Formula & Symmetry & Case & Functional & Result \\
\hline
Ni5AsTe2 & I4/mmm & sheet, 1 layer & r²SCAN+rVV10 & density of states within about 0.2 eV of the Fermi level 0.672 states/eV per atom \\
cubic YScInAl & F-43m, cubic & (1 1 0)-oriented surface, film thickness 12.5 Å & HSE & density of states within about 0.2 eV of the Fermi level 0.424 states/eV per atom \\
orthorhombic AgInBi & Immm, orthorhombic & (1 0 0)-oriented surface, film thickness 4.2 Å & SOGGA & work function 4.5 eV \\
trigonal Hf3V2Se9Te & P3m1, trigonal & Ga-on-vanadium substitution (next to 6 Se), 1 out of 6 & rVV10 & substitution energy 0.9 eV \\
orthorhombic Ga3AlAsSb3 & Pmm2, orthorhombic & Mg-on-Ga substitution (next to 4 Sb), 1 out of 12 & PET-MAD-S 1.6+D3(BJ) (machine-learned potential) & substitution energy 0.3 eV \\
orthorhombic Zr3Ga5 & Cmcm, orthorhombic & - & vdW-DF2 & density of states within about 0.4 eV of the Fermi level 0.429 states/eV per atom \\
orthorhombic Hf2InB2 & Cmmm, orthorhombic & (1 1 0)-oriented surface, film thickness 9.1 Å & r²SCAN+SOC & calculated band gap 0.0 eV \\
rock-salt tin monoselenide & - & Nb-on-Sn substitution, 6.25% Nb doping & r²SCAN & calculated gap between filled and empty levels 0.000 eV \\